DFT results

H_i near the SiO2/Si-strained Si0.5Ge0.5(001) interface, 1.1 Å inside a-SiO2 from interface 2, coordinated by 1 O (q = +1) or 1 Si (q = -1) / hybrid DFT (HSE06) (remark: one site in one model; its rebonding leaves an atom further out short of a bond; this method missed its lab check; includes rebonding) / vertical transition level relative to the valence band maximum of Si0.5Ge0.5, q = 0 → +1: -0.15 eV / reorganisation energy released in charge state +1 after vertical charge transition from 0: 0.36 eV / 1D configuration coordinate offset ΔQ, charge states +1/0: 6.0 amu^½ Å